First-principles data

H-decorated Σ3(110) twist GB in bcc-Mo, solute in interstitial positions, 1.19 per nm² of boundary area / r²SCAN / d$_{min}$(H-Mo): 1.95 Å / net atomic charge of the H solute from Bader analysis: -0.49 e / change in grain boundary normal expansion with respect to the clean boundary: 0.02 Å